At the LAK on r²SCAN geometries level, an O atom (bonded to 3 In and 1 Ga; 3.33 Å from the defect) at interstitial H (charge -1; as a hydroxyl; nearest metals Ga at 2.5 Å, Ga at 2.6 Å, In at 2.8 Å, Ga at 3.1 Å and Ga at 3.1 Å) in amorphous 2:1:1 indium-gallium-zinc oxide (remark: such values missed their lab check; a learned potential made the glass; it may ionize in a larger cell; metals trap two of the electrons, and in HSE06 such forms are almost never as stable as charge +1; includes a lasting rearrangement of the glass) shows an electric quadrupole coupling constant C_Q of the O-17 nucleus of 1.56 MHz.
According to LAK on r²SCAN geometries, a Ga atom (bonded to 4 O; 3.89 Å from the defect) at an O vacancy holding one H (charge +1; as H on metal; the missing O was bonded to 1 Ga and 2 Zn; nearest metals Ga at 1.6 Å, Zn at 2.0 Å, Zn at 2.1 Å, Zn at 3.4 Å and Ga at 3.6 Å) in amorphous InGaZnO4 with a low mass density of 5.24 g cm⁻³ (remark: such values missed their lab check; a learned potential made the glass) has a NQCC C_Q for Ga-71 of 12.3 MHz.
At the TASK on r²SCAN geometries level, 3C-SiC (space group F-43m) doped with 3.0×10²¹ cm⁻³ As occupying 6.25% of the C sites (neutral dopants in a periodic supercell, undoped r2SCAN lattice parameters, without SOC) (remark: not checked against measurements) shows a doping-induced shift of the lowest level of the split conduction band edge of -0.927 eV, a spectral weight of the lowest CBM-derived level of 32 %, a shift of the second-lowest split CBM level upon doping of 0.071 eV and a spectral weight of the second-lowest level of the split conduction band edge of 66 %.
According to PBEsol on HSE06 geometries, Y replacing Si in alpha-quartz SiO2 (charge 0, spin 1/2, about C1 symmetry, nucleus: O with 2 Si at 1.60 to 1.61 Å, 2.6 Å from the atom with the most spin) has an isotropic ¹⁷O HFCC of -0.15 MHz, a ¹⁷O anisotropic hfi parameter (A∥ − a)/2 of -12.5 MHz, a ¹⁷O quadrupole coupling constant of -4.74 MHz and an atomic spin population (Voronoi partitioning) of 0.073 electrons.
According to DFT-PBEsol, the (112) NiSi2 surface (unreconstructed fluorite lattice, miscut from (111), terraces capped by a whole Si-Ni-Si triple layer, third most favourable edge in PBEsol with chemical potentials halfway between their limits, 4-coordinate Ni as the most undercoordinated atom, 1 Si atom missing per repeat compared with the bulk and terraces) (remark: not checked against measurements) has a work function of 4.51 eV.
According to HISS, O-deficient site (V_O) with added N close to the a-Al2O3/a-InGaZnO4 interface (1.4 Å deep in a-Al2O3, measured from interface 2) (remark: one site in one model; a metastable level in HSE06; the same calculation in HSE06 missed its lab check) has a (+2/+1) charge transition level above the VBM of amorphous InGaZnO4 of 1.84 eV and a (+1/0) charge transition level above the VBM of amorphous InGaZnO4 of 1.04 eV.
According to r²SCAN+rVV10, Co_5/ML-WS2 (ML = monolayer) (most stable configuration found, no reaction with the surface) (remark: this method missed its lab check) has a binding energy per atom relative to isolated adatoms (positive = bound) of 0.64 eV, a single-atom removal energy, referenced to an isolated adatom on the surface of 0.75 eV and a cluster binding energy per atom with respect to atoms in vacuum (> 0 if bound) of 2.79 eV.
At the rev-vdW-DF2 level, the surface reaction CH3CH2C(O)CHCCHC(ads) + O(ads) → CH3CHC(O)CHCCHC(ads) + OH(ads) on Ru(0001) (remark: this method missed its lab check; the barrier may be too low, as DFT didn't follow the whole path) shows an energy barrier measured from the isolated adsorbed reactants of 1.25 eV.
At the r²SCAN molecular dynamics level, the Hf primary knock-on atom (PKA) in HfO2 (monoclinic baddeleyite structure, axes a < b < c, β = 99°, bonded to 7 O, 192-atom cell at 0 K, kicked about 3° off [100], 33° from pointing at a bonded neighbour, on a line that passes 1.1 Å from the O atom 1.7 Å ahead, one trajectory after a recoil of 14.3 eV) (remark: may be off, as a trajectory didn't conserve energy well) shows a distance between the recoiling atom and its original site 8.04 fs into the recoil of 0.31 angstrom, a distance between the recoiling atom and its original site 14.18 fs into the recoil of 0.53 angstrom, a distance between the recoiling atom and its original site 21.07 fs into the recoil of 0.75 angstrom, a distance between the recoiling atom and its original site 28.29 fs into the recoil of 0.95 angstrom, a distance between the recoiling atom and its original site 43.29 fs into the recoil of 1.26 angstrom and a distance between the recoiling atom and its original site 62.04 fs into the recoil of 1.53 angstrom.
At the r²SCAN+rVV10 level, the etch step (*Ge)(*GeH)2GeH + HF(g) + H2O(g) → (*Ge)(*GeH)2GeF + H2(g) + H2O(g) (HF replacing H, with H2O as the proton's relay) on Ge(110), with one H on each top Ge atom (1.36 nm² cell) shows a change in surface-normal dipole per cell at the TS vs. the pre-reaction surface (outward positive) of 0.04 e Å, a Hirshfeld charge of the reacting Ge in the TS of 0.16 e, a Hirshfeld charge of the reacting F in the TS of -0.23 e, a Hirshfeld charge of the reacting O in the TS of -0.16 e and a change in outward dipole moment per cell after the reaction step and removal of any gaseous product, relative to the surface before the step of -0.17 e Å.
According to ωB97M-V/SMD//B3LYP-D4, the aqueous cleavage of the Si-O bond of Si(C2H5)(OH)2-OSiH3 (a cluster model of a low-k film or a silane's monolayer) by H3PO4 (3 further explicit waters, etchant at 1 mol/L, associative path) (remark: this method missed its lab check) has a Gibbs free energy of activation ΔG‡ at 25 °C for the greatest climb from the reactants or any previously reached minimum of 83.0 kJ mol⁻¹, a log10 of the Eyring rate constant per bond (s⁻¹) at 25 °C and 1 M etchant of -1.8 and a log10 k_Eyring (second order, per bond, k in L mol⁻¹ s⁻¹, dilute limit, 25 °C) of -1.8.
At the DFT-r2SCAN level, layered hexagonal phase of AlN containing magnesium at 8.33% and zirconium at 8.33% of the cation sites, constrained to stay flat (relaxed lattice parameters and positions (zero stress), one Al40Mg4Zr4N48 SQS, no configurational averaging) (remark: not checked against measurements) shows a total energy difference with respect to the wurtzite phase of 159.5 meV per formula unit.